Simulation summary

| Crystal | Symmetry | Theory | Result |
|---|---|---|---|
| Sc₃NbCo₈ | R3m | r²SCAN | resistivity times mean free path along worst axis 17.7 ×10⁻¹⁶ Ω m²; spin polarisation of current 10 % |
| VP₂ | C2/m | r²SCAN | resistivity times mean free path along worst axis 132 ×10⁻¹⁶ Ω m² |
| YRuGa₄ | P2₁/m | r²SCAN | resistivity times mean free path along worst axis 29.9 ×10⁻¹⁶ Ω m² |
| SrAgGa₂Al | I4̄m2 | r²SCAN | resistivity times mean free path along worst axis 16.1 ×10⁻¹⁶ Ω m² |
| TiMo₂Si₆ | C222 | r²SCAN | resistivity times mean free path along worst axis 37.8 ×10⁻¹⁶ Ω m² |
| La₂Au₃Al₄Sb | P4̄m2 | r²SCAN | resistivity times mean free path along worst axis 32.9 ×10⁻¹⁶ Ω m² |
| RhVSe₄ | Cm | r2SCAN+rVV10 | resistivity times mean free path along worst axis 210 ×10⁻¹⁶ Ω m² |
| BaIrAl₂ | Cmcm | r²SCAN | resistivity times mean free path along worst axis 61.8 ×10⁻¹⁶ Ω m² |
| La₂AsTe | R3̄m | r2SCAN+rVV10 | resistivity times mean free path along worst axis 27.7 ×10⁻¹⁶ Ω m² |
| Ag3Au7Sn2 | P2/m | r²SCAN | resistivity times mean free path along worst axis 12.9 ×10⁻¹⁶ Ω m² |
| MgGaSi | Pnma | r²SCAN | resistivity times mean free path along worst axis 35.7 ×10⁻¹⁶ Ω m² |
| In₂Te₃ | C2/m | r2SCAN+rVV10 | resistivity times mean free path along worst axis 309 ×10⁻¹⁶ Ω m² |